With LDA on PBEsol geometries, we obtain for a random distribution of aluminum vacancies in Ni₅Al₃ (Cmmm, #65) (6.2 per 100 lattice sites, or 17% of the Al sites) a density of states at the Fermi level of 0.38 states/(eV atom).